r2SCAN predicts that the (10-14) surface of Mo6Fe7 (R-3m) has a WF of 4.24 eV. r²SCAN+rVV10 gives a (001)-oriented surface of δ-NbNi3 (non-spin-polarized) a WF of 4.92 eV. r2SCAN predicts that a (100)-oriented surface of CaCu2Sn2 (P4/nmm, No. 129) has a WF of 4.12 eV. r2SCAN predicts that a (0001)-oriented surface of RuIr2Si2 (P-3m1, No. 164) has a WF of 4.90 eV. r²SCAN+rVV10 predicts that a (001)-oriented surface of YbAu3 (Pmmn, No. 59) has a WF of 4.53 eV. PBEsol gives a (10-12)-oriented surface of CaHf3N4 (P63/mmc, No. 194) a WF of 3.15 eV. r2SCAN gives a (0001)-oriented surface of Ti6O2N (P-31m, No. 162) a WF of 4.14 eV. r²SCAN+rVV10 gives a (211)-oriented surface of UB4 (P4/mbm, No. 127) a WF of 4.20 eV. In experiments on UB4 (P4/mbm), the work function is 3.4 eV (extrapolated to 0 K from linear high-temperature dependence). r²SCAN+rVV10 predicts that a (001)-oriented surface of Sc2GeSe (I41/amd, No. 141) has a WF of 4.17 eV. r2SCAN predicts that a (211)-oriented surface of HfPdGa2 (Pnma, No. 62) has a WF of 4.42 eV. r2SCAN predicts that a (113)-oriented surface of CaPd6Bi (P4/mmm, No. 123) has a WF of 4.12 eV. r2SCAN predicts that a (10-17)-oriented surface of Y2Co3Si (R-3m, No. 166) has a WF of 2.96 eV. r2SCAN predicts that a (0001)-oriented surface of Lu5Ge3 (P63/mcm, No. 193) has a WF of 2.57 eV. r2SCAN gives a (112)-oriented surface of Sm2Ru5Ga9 (I4/mmm, No. 139) a WF of 3.49 eV. r2SCAN predicts that a (10-1)-oriented surface of Co3PbSn5 (C2/m, No. 12) has a WF of 4.20 eV. r2SCAN gives a (21-30)-oriented surface of BaPt5 (P6/mmm, No. 191) a WF of 3.81 eV. r2SCAN gives a (101)-oriented surface of Ti3Ta2C4 (C2/m, No. 12) a WF of 4.25 eV. r2SCAN predicts that a (011)-oriented surface of Pd2Te (Pnma, No. 62) has a WF of 4.61 eV. r2SCAN predicts that a (310)-oriented surface of HfZr4C4 (I4/m, No. 87) has a WF of 3.39 eV. r2SCAN predicts that the (010) surface of C54 TiGe2 (Fddd) has a WF of 4.61 eV. r2SCAN gives the (010) surface of USn2 (Cmmm) a WF of 3.71 eV. r2SCAN gives a (010)-oriented surface of Sr2Ni9Zn (Cmmm, No. 65) a WF of 2.84 eV. r2SCAN gives a (221)-oriented surface of L12 TiIr3 a WF of 4.72 eV. r2SCAN gives the (10-14) surface of Ta2Nb3Mo2 (R-3m) a WF of 4.03 eV. PBEsol predicts that a (201)-oriented surface of Ta3B2 (P4/mbm, No. 127) has a WF of 4.52 eV. r2SCAN predicts that the (001) surface of Rh2Pt (Pnma) has a WF of 4.85 eV. r2SCAN predicts that a (001)-oriented surface of Mg2Pt2Ga (Immm, No. 71) has a WF of 3.17 eV. r2SCAN gives a (211)-oriented surface of beta′-NbRu a WF of 3.97 eV. r2SCAN predicts that the (01-12) surface of Ba3LaO4 (R-3m) has a WF of 2.29 eV. r2SCAN predicts that a (10-12)-oriented surface of V2GeC MAX phase has a WF of 3.78 eV. RPBE gives the (110) surface of Pd6B (C2/c) a WF of 4.38 eV. r2SCAN gives a (210)-oriented surface of NbMnP (Pnma, No. 62) a WF of 4.29 eV.